Relaxed structures from a DFT study of interstitial H at the 90° Shockley partial in Si (Fd-3m)

They can include metastable forms and reference structures, such as a clean host or a free molecule. Learned potentials proposed many of the starting structures, and made any amorphous part.

The defect in the dipole's cell (HSi576, charge +1), relaxed in r2SCAN:
577
Lattice="18.8433 -18.9121 -0.0004 21.0148 18.9121 -0.0003 0 0 15.3992" pbc="T T T"
Si 16.458 -12.985 0.049
Si 23.083 -12.993 0.044
Si 18.673 -12.2 0.04
Si 25.256 -12.161 0.036
Si 11.93 -9.844 0.032
Si 14.169 -9.044 -0.001
Si 9.705 -5.784 0.047
Si 30.718 5.801 0.045
Si 26.256 9.059 -0.001
Si 28.495 9.859 0.03
Si 15.168 12.168 0.035
Si 21.754 12.212 0.04
Si 17.341 13 0.043
Si 23.969 12.999 0.049
Si 21.008 -16.151 0.103
Si 16.559 -15.344 0.093
Si 7.476 -6.654 0.051
Si 9.695 -3.369 0.068
Si 31.765 -2.889 0.131
Si 5.067 -2.747 0.109
Si 35.363 2.762 0.109
Si 8.648 2.896 0.127
Si 30.722 3.384 0.066
Si 4.341 3.567 0.102
Si 32.949 6.669 0.051
Si 17.241 15.353 0.1
Si 23.871 15.359 0.094
Si 19.418 16.162 0.102
Si 37.95 -0.393 0.195
Si 2.482 0.404 0.195
Si 4.739 -0.392 0.262
Si 35.695 0.406 0.264
Si 9.091 0.619 0.533
Si 31.328 -0.612 0.564
Si 29.055 -0.622 1.45
Si 11.361 0.628 1.422
Si 15.745 -0.394 1.688
Si 24.656 0.409 1.708
Si 26.366 -5.929 1.845
Si 26.424 -3.591 1.808
Si 13.148 -3.47 1.822
Si 19.894 -3.541 1.827
Si 28.639 -2.906 1.794
Si 15.449 -2.739 1.817
Si 22.128 -2.735 1.819
Si 22.401 -0.386 1.759
Si 18.007 0.397 1.751
Si 18.287 2.746 1.812
Si 24.968 2.753 1.821
Si 11.777 2.91 1.782
Si 27.268 3.49 1.829
Si 13.992 3.595 1.8
Si 20.523 3.551 1.824
Si 14.054 5.933 1.84
Si 15.294 -9.834 1.929
Si 21.945 -9.844 1.917
Si 28.519 -9.802 1.864
Si 17.526 -9.052 1.917
Si 24.141 -9.04 1.907
Si 30.737 -6.795 1.862
Si 17.557 -6.69 1.874
Si 24.16 -6.696 1.866
Si 13.085 -5.851 1.878
Si 19.789 -5.9 1.866
Si 20.631 5.91 1.864
Si 27.337 5.869 1.881
Si 16.26 6.703 1.862
Si 22.864 6.702 1.874
Si 9.686 6.795 1.859
Si 16.282 9.047 1.903
Si 22.898 9.065 1.916
Si 11.903 9.802 1.865
Si 25.13 9.849 1.929
Si 18.478 9.853 1.915
Si 17.698 -16.14 2.025
Si 19.895 -15.347 2.019
Si 13.093 -13.011 1.98
Si 19.787 -12.992 1.971
Si 15.32 -12.205 1.967
Si 21.985 -12.198 1.963
Si 10.814 -9.02 1.958
Si 10.827 -6.616 1.959
Si 32.914 -5.986 1.965
Si 6.318 -5.885 1.981
Si 32.857 -3.654 2.036
Si 6.245 -3.513 2.02
Si 34.986 -2.76 2.034
Si 8.466 -2.647 2.029
Si 31.961 2.662 2.024
Si 5.44 2.768 2.037
Si 34.182 3.529 2.018
Si 7.569 3.659 2.04
Si 7.508 5.99 1.967
Si 29.595 6.635 1.957
Si 29.61 9.039 1.957
Si 18.442 12.207 1.961
Si 25.107 12.22 1.967
Si 20.639 13.003 1.97
Si 20.535 15.358 2.018
Si 22.732 16.152 2.026
Si 1.413 -0.4 2.114
Si 39.02 0.412 2.112
Si 34.622 -0.413 2.209
Si 5.806 0.422 2.21
Si 8.086 -0.31 2.392
Si 32.345 0.328 2.405
Si 12.375 -0.303 3.417
Si 28.041 0.318 3.436
Si 25.747 -0.397 3.597
Si 14.67 0.407 3.589
Si 29.647 -3.755 3.739
Si 16.549 -3.537 3.749
Si 23.197 -3.531 3.745
Si 18.81 -2.749 3.747
Si 25.419 -2.74 3.723
Si 12.025 -2.644 3.739
Si 19.078 -0.398 3.685
Si 21.332 0.411 3.69
Si 14.999 2.75 3.717
Si 28.397 2.66 3.742
Si 21.607 2.762 3.747
Si 17.221 3.541 3.741
Si 10.774 3.756 3.733
Si 18.638 -9.839 3.846
Si 25.224 -9.827 3.836
Si 27.421 -9.053 3.791
Si 14.169 -9.043 3.848
Si 20.853 -9.047 3.836
Si 14.197 -6.663 3.807
Si 20.882 -6.689 3.795
Si 27.422 -6.734 3.772
Si 29.641 -6.059 3.773
Si 16.451 -5.899 3.794
Si 23.096 -5.887 3.785
Si 23.868 3.552 3.751
Si 17.325 5.898 3.783
Si 23.969 5.914 3.795
Si 10.78 6.061 3.772
Si 12.999 6.736 3.77
Si 19.539 6.7 3.794
Si 26.223 6.681 3.809
Si 13.003 9.055 3.791
Si 19.572 9.058 3.835
Si 15.199 9.831 3.833
Si 21.786 9.851 3.847
Si 16.56 -15.344 3.94
Si 16.459 -12.984 3.897
Si 23.084 -12.992 3.894
Si 18.674 -12.199 3.889
Si 25.256 -12.16 3.886
Si 11.93 -9.842 3.881
Si 7.474 -6.65 3.901
Si 9.705 -5.783 3.896
Si 9.695 -3.368 3.917
Si 30.725 3.389 3.907
Si 30.719 5.805 3.892
Si 32.95 6.671 3.898
Si 26.255 9.061 3.85
Si 28.493 9.864 3.879
Si 15.171 12.163 3.882
Si 21.755 12.211 3.889
Si 17.343 12.999 3.892
Si 23.969 12.998 3.899
Si 17.246 15.352 3.946
Si 23.871 15.358 3.943
Si 21.011 -16.151 3.951
Si 31.773 -2.889 3.97
Si 5.067 -2.748 3.959
Si 37.95 -0.393 4.042
Si 2.485 0.404 4.043
Si 35.364 2.762 3.953
Si 8.648 2.896 3.978
Si 4.343 3.568 3.951
Si 19.421 16.162 3.951
Si 4.741 -0.392 4.111
Si 35.695 0.406 4.105
Si 31.325 -0.613 4.372
Si 9.091 0.618 4.383
Si 29.062 -0.62 5.284
Si 11.361 0.628 5.272
Si 15.743 -0.394 5.539
Si 24.678 0.407 5.547
Si 28.643 -2.903 5.635
Si 22.414 -0.385 5.605
Si 18.005 0.398 5.603
Si 11.777 2.91 5.632
Si 28.52 -9.801 5.713
Si 30.738 -6.793 5.708
Si 17.559 -6.688 5.724
Si 24.162 -6.695 5.714
Si 19.792 -5.898 5.715
Si 26.368 -5.927 5.692
Si 13.085 -5.85 5.727
Si 26.428 -3.589 5.653
Si 13.148 -3.47 5.672
Si 19.898 -3.539 5.675
Si 15.448 -2.739 5.667
Si 22.134 -2.734 5.665
Si 18.286 2.746 5.663
Si 24.972 2.753 5.668
Si 27.272 3.488 5.673
Si 13.992 3.595 5.65
Si 20.522 3.552 5.676
Si 14.054 5.933 5.691
Si 20.631 5.911 5.715
Si 27.338 5.868 5.729
Si 16.259 6.704 5.714
Si 22.863 6.702 5.726
Si 9.687 6.795 5.708
Si 11.904 9.803 5.713
Si 13.095 -13.007 5.827
Si 19.789 -12.99 5.82
Si 15.323 -12.202 5.815
Si 21.986 -12.197 5.812
Si 15.296 -9.832 5.777
Si 21.947 -9.843 5.766
Si 17.528 -9.05 5.766
Si 10.814 -9.018 5.806
Si 24.143 -9.038 5.755
Si 10.827 -6.614 5.809
Si 32.917 -5.991 5.811
Si 6.318 -5.884 5.832
Si 7.508 5.99 5.817
Si 29.593 6.643 5.8
Si 16.281 9.049 5.756
Si 29.609 9.045 5.805
Si 22.898 9.065 5.767
Si 25.13 9.849 5.78
Si 18.478 9.852 5.765
Si 18.443 12.205 5.809
Si 25.106 12.22 5.818
Si 20.64 13.002 5.82
Si 17.703 -16.138 5.87
Si 19.899 -15.345 5.868
Si 32.865 -3.661 5.87
Si 6.245 -3.512 5.871
Si 34.99 -2.761 5.88
Si 8.465 -2.647 5.879
Si 31.964 2.67 5.861
Si 5.439 2.768 5.887
Si 34.186 3.533 5.861
Si 7.568 3.659 5.89
Si 20.537 15.358 5.867
Si 22.734 16.152 5.876
Si 1.417 -0.4 5.962
Si 39.027 0.415 5.955
Si 34.626 -0.414 6.051
Si 5.806 0.422 6.061
Si 8.086 -0.31 6.242
Si 32.348 0.332 6.207
Si 12.374 -0.303 7.268
Si 28.053 0.317 7.282
Si 25.756 -0.397 7.446
Si 14.668 0.407 7.439
Si 19.084 -0.397 7.534
Si 21.341 0.41 7.536
Si 27.421 -9.054 7.64
Si 20.884 -6.688 7.644
Si 27.422 -6.734 7.62
Si 29.642 -6.061 7.621
Si 16.453 -5.898 7.643
Si 23.098 -5.886 7.634
Si 29.645 -3.758 7.582
Si 16.551 -3.535 7.598
Si 23.199 -3.529 7.593
Si 18.812 -2.748 7.596
Si 25.422 -2.74 7.569
Si 12.024 -2.644 7.589
Si 14.998 2.75 7.567
Si 28.397 2.661 7.59
Si 21.61 2.761 7.597
Si 17.22 3.541 7.592
Si 23.872 3.55 7.6
Si 10.774 3.757 7.583
Si 17.324 5.897 7.634
Si 23.971 5.912 7.645
Si 10.78 6.062 7.621
Si 12.999 6.738 7.62
Si 19.539 6.7 7.645
Si 13.002 9.058 7.641
Si 16.462 -12.979 7.745
Si 23.084 -12.992 7.744
Si 18.677 -12.196 7.738
Si 25.256 -12.16 7.735
Si 11.932 -9.837 7.729
Si 18.64 -9.837 7.696
Si 25.224 -9.826 7.685
Si 14.172 -9.04 7.697
Si 20.855 -9.046 7.686
Si 14.198 -6.661 7.656
Si 9.705 -5.784 7.746
Si 30.72 3.413 7.731
Si 30.719 5.823 7.734
Si 26.226 6.677 7.66
Si 32.954 6.678 7.744
Si 19.572 9.059 7.686
Si 26.256 9.059 7.701
Si 15.197 9.836 7.686
Si 21.786 9.852 7.697
Si 28.494 9.861 7.732
Si 15.168 12.172 7.736
Si 21.754 12.212 7.74
Si 17.344 12.996 7.741
Si 23.969 12.999 7.749
Si 21.009 -16.15 7.802
Si 16.571 -15.338 7.787
Si 7.475 -6.652 7.752
Si 9.695 -3.369 7.768
Si 31.778 -2.907 7.801
Si 5.067 -2.747 7.809
Si 35.375 2.774 7.795
Si 8.648 2.897 7.827
Si 4.342 3.568 7.802
Si 17.251 15.347 7.789
Si 23.871 15.359 7.794
Si 19.425 16.161 7.8
Si 37.967 -0.392 7.887
Si 2.483 0.405 7.895
Si 35.717 0.419 7.929
Si 4.74 -0.392 7.962
Si 31.305 -0.637 8.157
Si 9.09 0.619 8.233
Si 29.065 -0.624 9.139
Si 11.36 0.628 9.122
Si 15.744 -0.394 9.388
Si 24.684 0.405 9.397
Si 26.368 -5.928 9.54
Si 26.427 -3.59 9.5
Si 13.148 -3.47 9.522
Si 19.899 -3.538 9.524
Si 28.645 -2.908 9.482
Si 15.449 -2.739 9.516
Si 22.134 -2.734 9.514
Si 22.418 -0.386 9.455
Si 18.007 0.397 9.451
Si 18.286 2.746 9.512
Si 24.975 2.75 9.519
Si 11.777 2.91 9.482
Si 27.276 3.482 9.526
Si 13.991 3.596 9.5
Si 20.522 3.552 9.525
Si 14.054 5.934 9.54
Si 15.299 -9.825 9.627
Si 21.946 -9.843 9.616
Si 28.52 -9.799 9.563
Si 17.531 -9.047 9.616
Si 24.143 -9.039 9.605
Si 30.735 -6.788 9.56
Si 17.56 -6.685 9.573
Si 24.161 -6.695 9.564
Si 13.085 -5.851 9.578
Si 19.793 -5.897 9.564
Si 20.631 5.911 9.565
Si 27.34 5.864 9.58
Si 16.259 6.704 9.563
Si 22.864 6.702 9.575
Si 9.687 6.797 9.558
Si 16.281 9.048 9.605
Si 22.898 9.065 9.617
Si 11.904 9.807 9.564
Si 25.13 9.849 9.629
Si 18.477 9.853 9.616
Si 17.699 -16.137 9.724
Si 19.896 -15.346 9.72
Si 13.104 -12.984 9.676
Si 19.788 -12.99 9.67
Si 15.332 -12.193 9.665
Si 21.986 -12.197 9.662
Si 10.815 -9.02 9.657
Si 10.827 -6.615 9.659
Si 32.912 -5.976 9.668
Si 6.318 -5.884 9.682
Si 32.861 -3.636 9.722
Si 6.245 -3.512 9.721
Si 35.002 -2.775 9.728
Si 8.465 -2.647 9.729
Si 31.982 2.747 9.676
Si 5.439 2.769 9.737
Si 34.216 3.563 9.707
Si 7.568 3.66 9.74
Si 7.508 5.991 9.666
Si 29.597 6.634 9.655
Si 29.611 9.039 9.658
Si 18.443 12.207 9.662
Si 25.107 12.22 9.668
Si 20.64 13.003 9.671
Si 20.536 15.359 9.72
Si 22.732 16.153 9.727
Si 1.413 -0.399 9.815
Si 32.505 0.43 9.774
Si 39.021 0.415 9.812
Si 34.706 -0.425 9.897
Si 5.806 0.422 9.911
Si 8.086 -0.31 10.092
Si 12.375 -0.303 11.117
H 31.53 0.21 11.113
Si 28.064 0.308 11.14
Si 25.76 -0.404 11.297
Si 14.669 0.406 11.288
Si 29.625 -3.761 11.44
Si 16.551 -3.536 11.447
Si 23.196 -3.532 11.442
Si 18.812 -2.749 11.445
Si 25.42 -2.746 11.419
Si 12.025 -2.644 11.439
Si 19.083 -0.398 11.382
Si 21.339 0.41 11.383
Si 14.999 2.75 11.416
Si 28.406 2.653 11.442
Si 21.609 2.761 11.445
Si 17.221 3.54 11.441
Si 23.871 3.55 11.449
Si 10.774 3.757 11.433
Si 18.639 -9.838 11.546
Si 25.222 -9.828 11.535
Si 27.419 -9.056 11.49
Si 14.171 -9.043 11.549
Si 20.854 -9.047 11.536
Si 14.198 -6.662 11.507
Si 20.882 -6.689 11.494
Si 27.416 -6.737 11.472
Si 29.635 -6.065 11.475
Si 16.453 -5.899 11.493
Si 23.097 -5.888 11.484
Si 17.324 5.897 11.483
Si 23.971 5.912 11.494
Si 10.78 6.062 11.471
Si 12.999 6.738 11.47
Si 19.539 6.7 11.494
Si 26.226 6.678 11.508
Si 13.001 9.058 11.491
Si 19.572 9.058 11.536
Si 26.256 9.059 11.549
Si 15.197 9.836 11.534
Si 21.786 9.852 11.546
Si 16.564 -15.34 11.642
Si 16.46 -12.98 11.598
Si 23.083 -12.992 11.594
Si 18.676 -12.197 11.59
Si 25.255 -12.161 11.585
Si 11.931 -9.84 11.581
Si 7.475 -6.653 11.601
Si 9.705 -5.784 11.596
Si 9.695 -3.369 11.617
Si 30.738 3.375 11.605
Si 30.727 5.799 11.588
Si 32.955 6.673 11.599
Si 28.494 9.86 11.581
Si 15.167 12.171 11.585
Si 21.754 12.212 11.59
Si 17.342 12.998 11.593
Si 23.969 12.999 11.599
Si 23.871 15.359 11.644
Si 21.009 -16.151 11.653
Si 31.759 -2.916 11.667
Si 5.067 -2.747 11.659
Si 37.951 -0.391 11.744
Si 2.483 0.405 11.746
Si 35.364 2.776 11.656
Si 8.648 2.897 11.677
Si 4.342 3.568 11.652
Si 17.247 15.35 11.654
Si 19.421 16.163 11.653
Si 4.74 -0.392 11.812
Si 35.697 0.424 11.821
Si 9.091 0.619 12.083
Si 31.208 -0.756 12.398
Si 11.361 0.628 12.972
Si 28.942 -0.655 13.066
Si 15.744 -0.394 13.237
Si 24.679 0.405 13.244
Si 22.415 -0.386 13.301
Si 18.007 0.397 13.3
Si 11.777 2.91 13.332
Si 13.992 3.596 13.349
Si 28.518 -9.801 13.413
Si 30.733 -6.793 13.412
Si 17.558 -6.689 13.423
Si 24.151 -6.705 13.416
Si 13.085 -5.851 13.428
Si 19.791 -5.899 13.415
Si 26.356 -5.946 13.395
Si 26.394 -3.613 13.36
Si 13.148 -3.471 13.372
Si 19.898 -3.54 13.374
Si 28.606 -2.95 13.352
Si 15.449 -2.739 13.366
Si 22.134 -2.735 13.364
Si 18.286 2.746 13.362
Si 24.975 2.751 13.366
Si 27.276 3.485 13.373
Si 20.522 3.551 13.374
Si 14.054 5.934 13.39
Si 20.631 5.91 13.414
Si 27.34 5.866 13.427
Si 16.259 6.704 13.412
Si 22.864 6.702 13.424
Si 9.686 6.795 13.408
Si 11.902 9.803 13.414
Si 13.094 -13.007 13.532
Si 19.786 -12.993 13.521
Si 15.322 -12.204 13.517
Si 21.984 -12.2 13.512
Si 15.295 -9.833 13.478
Si 21.942 -9.848 13.466
Si 17.527 -9.052 13.466
Si 10.815 -9.021 13.508
Si 24.138 -9.046 13.456
Si 10.827 -6.616 13.509
Si 32.91 -5.986 13.516
Si 6.318 -5.885 13.531
Si 7.507 5.99 13.516
Si 29.599 6.627 13.504
Si 16.281 9.049 13.454
Si 29.612 9.035 13.505
Si 22.899 9.065 13.466
Si 25.13 9.849 13.479
Si 18.477 9.853 13.465
Si 18.442 12.207 13.512
Si 25.107 12.22 13.517
Si 20.639 13.003 13.52
Si 17.697 -16.139 13.576
Si 19.895 -15.347 13.569
Si 32.852 -3.651 13.594
Si 6.245 -3.512 13.571
Si 34.983 -2.761 13.584
Si 8.466 -2.647 13.579
Si 31.962 2.674 13.575
Si 5.439 2.768 13.587
Si 34.186 3.534 13.571
Si 7.568 3.659 13.59
Si 20.535 15.359 13.57
Si 22.732 16.153 13.576
Si 1.412 -0.399 13.663
Si 39.019 0.414 13.664
Si 34.634 -0.414 13.761
Si 5.806 0.422 13.761
Si 8.086 -0.31 13.942
Si 32.374 0.358 14.019
Si 12.375 -0.303 14.967
Si 27.994 0.323 15.031
Si 14.669 0.406 15.138
Si 19.082 -0.398 15.231
Si 25.718 -0.4 15.163
Si 21.339 0.41 15.233
Si 27.42 -9.056 15.341
Si 20.879 -6.691 15.345
Si 27.419 -6.737 15.324
Si 29.64 -6.065 15.328
Si 16.452 -5.899 15.343
Si 23.093 -5.89 15.336
Si 29.641 -3.761 15.298
Si 16.551 -3.537 15.297
Si 23.19 -3.534 15.297
Si 18.812 -2.749 15.295
Si 25.409 -2.746 15.279
Si 12.025 -2.644 15.289
Si 14.999 2.749 15.266
Si 28.39 2.663 15.296
Si 21.61 2.761 15.294
Si 17.221 3.54 15.29
Si 23.872 3.55 15.297
Si 10.774 3.757 15.282
Si 17.325 5.897 15.332
Si 23.971 5.913 15.343
Si 10.78 6.061 15.321
Si 12.999 6.737 15.319
Si 19.539 6.7 15.343
Si 13.001 9.057 15.34
Si 18.637 -9.84 15.396
Si 25.223 -9.828 15.386
Si 20.852 -9.049 15.386
Si 14.197 -6.664 15.357
Si 26.226 6.678 15.357
Si 19.572 9.058 15.385
Si 15.197 9.834 15.383
Si 21.786 9.852 15.396
